With GGA-PBE, we obtain for HfGeSi4N8 in P1, triclinic (remark: doubtful: it includes the strain energy of another functional's geometry) a ΔE_f of -0.72 eV/atom. Calculations on a (11-20)-oriented Ta2CS surface in R-3m, rhombohedral (8.1 Å film) with GGA-PBE (remark: doubtful: it includes the strain energy of another functional's geometry) yield a surface formation energy of 2.05 J m-2. In the lab, bulk InSe (layered) shows a smallest direct gap of 1.42 eV (optical). Calculations on a freestanding sheet of monoclinic indium(II) selenide (3 layers) with HSE06@PBE yield a calculated direct band gap of 2.052 eV. With GGA-PBEsol, we obtain for substitutional oxygen on the nitrogen site (site 3 of 8) in GeSi2N4 in Pm, monoclinic (1 in 16) an a of 7.748 Å, a lattice parameter b of 2.959 Å, a cell parameter along the c axis of 7.894 Å, a mean dopant-site bond length (CN = 3) of 1.880 Å and a ΔV/V (per-atom volumes) of 0.421 %. With rev-vdW-DF2, we obtain for a sheet of LiNH2O3 in P21/c (2 layers) an energy of cleavage of 0.62 J m-2. Calculations on a (110)-oriented magnesium telluride surface in Fm-3m, cubic (12.5 Å film) with PBE0@PBE yield an electron affinity of 3.66 eV. Calculations on germanium(IV) selenide in P-3m1, trigonal with r²SCAN yield a density of states within about 0.2 eV of the Fermi energy of 0.172 states/eV per atom and a ⟨v_F⟩ of 3.049 10⁵ m/s. With PBE+D3(BJ), we obtain for a freestanding sheet of hafnium(IV) telluride in P-3m1, trigonal (4 layers) a density of states within about 0.2 eV of the Fermi energy of 0.286 states/eV per atom. In the lab, SiO2 (amorphous) shows an ionisation energy of 9.4 eV. Calculations on a (001)-oriented rutile-type silicon(IV) oxide surface (5.4 Å film) with r²SCAN+D4 yield a VBM depth below vacuum of 8.27 eV. With GGA-PBEsol, we obtain for a (110)-oriented hafnium titanate surface in I4_1md, tetragonal (4.7 Å film) a VBM depth below vacuum of 7.84 eV. Calculations on Mo substituting for W (site 2 of 2) in TaNbW2S8 in Pmm2 (1 in 4) with GFN1-xTB (tight binding) yield a density of states within about 0.4 eV of the Fermi energy of 0.501 states/eV per atom. Calculations on a neutral missing gallium atom (site 2 of 3) in Ga5InN6 in R3, rhombohedral (24-atom cell) with GGA-PBEsol yield an average outward breathing displacement of the defect's nearest neighbours of 0.188 Å and a largest host-atom relaxation distance of 0.203 Å. With DFT-LDA, we obtain for substitutional antimony on the selenium site (site 2 of 3) in Ga4Se3S in P3m1, trigonal (1 in 12) (remark: doubtful: it includes the strain energy of another functional's geometry) an energy of substitution of 2.06 eV. With GGA-PBE, we obtain for the (11-20) surface of HfAuGa in P-6m2 (4.5 Å film) a density of states within about 0.4 eV of the Fermi energy of 1.058 states/eV per atom. With r²SCAN, we obtain for a (001)-oriented β-tungsten monoboride surface (10.9 Å film) an electron work function of 4.50 eV. With PET-OMAD-S (machine-learned potential), we obtain for ReP3 in Pnma, orthorhombic a ΔE_f of -0.40 eV/atom.